Simulation summary

formula  space group  case  method  remark  result
calcite-type FeBO3  -  -  PBEsol+U  not the ground state  me* 1.51 m_e
Ta2CN  P4/mmm  -  GGA-PBEsol  -  lowest zone-center optical phonon frequency (negative if imaginary) 114.0 cm-1
AgCuAu  I4mm  -  PET-OMAD-S (machine-learned potential)  -  volume per atom 15.0 Å³/atom
Hf2TiVN4  P4mm  -  r²SCAN  -  a 3.097 Å; lattice parameter c 8.778 Å; crystallographic density Dx 10.10 g/cm3; nearest-neighbor distance averaged over all atoms 2.078 Å; shortest Hf–neighbor distance in the first coordination shell 2.076 Å; distance from Hf to its farthest first-shell neighbor 2.372 Å
Sr4AgCuO8  C2/m  under biaxial strain of -1.5% in the (001) plane  GGA-PBE  doubtful  N(E) within ~0.4 eV of EF 0.338 states/eV per atom
Hg4SSe2Te  Pm  -  PET-OMat-S (machine-learned potential)  -  volume per atom 31.3 Å³/atom
CoRuAl  F-43m  -  GGA-PBEsol  doubtful  N(E) within ~0.2 eV of EF 0.704 states/eV per atom; spin polarization near the Fermi level -2.67 %
Ba2ZrPbO6  P4/mmm  -1% strain applied along the [001] axis  GGA-PBEsol  -  a 4.241 Å; lattice parameter c 8.336 Å; crystallographic density Dx 7.410 g/cm3; nearest-neighbor distance averaged over all atoms 2.265 Å; shortest Zr–neighbor distance in the first coordination shell 2.039 Å; distance from Zr to its farthest first-shell neighbor 2.121 Å